Computed values

We ran PET-OMat-S (machine-learned potential) on Mg₄VO₅ [#87] (remark: not the ground state; without LO-TO splitting) and found that its highest-frequency Γ mode without LO–TO splitting is 522 1/cm.

When ZnPbAsSb [#9] is calculated with r2SCAN+SOC (remark: doubtful: it includes the strain energy of another functional's geometry), the ΔEf is -0.06 eV/atom.